Computed values

compound & symmetry & functional & result \\
\hline
Cu$_5$Be$_2$I$_9$ & P1, #1 & r²SCAN+rVV10 & mean atomic volume 28 Å³/atom \\
βII-Li$_2$FeSiO$_4$ & - & r²SCAN+U & formation energy per atom -2.5 eV/atom \\